Calculated properties

Ba6Bi6O17 [Immm] was studied in G0W0@r2SCAN, where its G0W0 band narrowing at the Fermi level (r2SCAN starting point) equals -7 %, its occupied quasiparticle bandwidth from one-shot GW on r2SCAN equals 6.92 eV and its G0W0 quasiparticle weight at the Fermi level (r2SCAN starting point) equals 0.664.